DFT results

rev-vdW-DF2 run on AsSeBr in P3m1 (remark: without LO-TO splitting) finished: top zone-centre optical mode = 255 cm-1
WC run on Sc3CoIn2 in P4/mmm, No. 123 finished: net magnetization = 0.0 μB per atom
r²SCAN run on HfCrNi6 in Pmm2, No. 25 finished: net magnetization = 0.0 μB per atom
GGA-PBEsol run on LiFeBr2I2 in C2, +1.5% biaxial strain in the (001) plane finished: net magnetization = 0.0 μB per atom
PET-OMat-S (machine-learned potential) run on CsRbZnH4 in Cmcm, No. 63 finished: Voigt–Reuss–Hill shear modulus = 9.27 GPa, E_VRH = 21.98 GPa, VRH Poisson's ratio = 0.186, longitudinal wave velocity of the polycrystalline aggregate = 2.534 km/s, transverse wave speed c_T in a polycrystalline solid = 1.574 km/s, Debye characteristic temperature from elastic data = 196.2 K
GGA-PBEsol run on Cu2MnGaSe4 in I-42m, No. 121 finished: a = 5.569 Å, unit cell dimension c = 11.01 Å, ρ = 5.520 g/cm³, ⟨d_NN⟩ = 2.388 Å
GGA-PBEsol run on TiCu3 in Pm-3m, No. 221 finished: C44 = 66.86 GPa, maximum atom-resolved spin moment = 0.586 μB, VRH Poisson's ratio = 0.384
rSCAN run on B3P2As in P3m1, No. 156 finished: volume = 12 Å³/atom
EAM (force field) run on Co2PtCu in Pmmm finished: Voigt–Reuss–Hill shear modulus = 53.03 GPa, E_VRH = 144.6 GPa, VRH Poisson's ratio = 0.363, longitudinal wave velocity of the polycrystalline aggregate = 4.338 km/s, transverse wave speed c_T in a polycrystalline solid = 2.011 km/s, Debye characteristic temperature from elastic data = 295.2 K
GGA-PBEsol run on Cu2HgSiSeS2Te in Cm, +3% uniaxial strain along [001], other dimensions held (remark: doubtful: the gap is so narrow that the bands may be inverted) finished: electron effective mass m* = 0.11 m_e
HSE run on La3RuPb in Pm-3m, No. 221, on the lattice of La3RuSn finished: near-Fermi-level density of states (DOS, window half-width ≈ 0.2 eV) = 0.389 states/eV per atom
rVV10 run on AuScBrI3 in P1, No. 1 finished: ρ = 5.092 g/cm³, ⟨d_NN⟩ = 2.591 Å, a = 5.965 Å, unit-cell parameter b = 6.433 Å, unit cell dimension c = 7.300 Å, average distance from the Sc site to its 4 nearest neighbors = 2.706 Å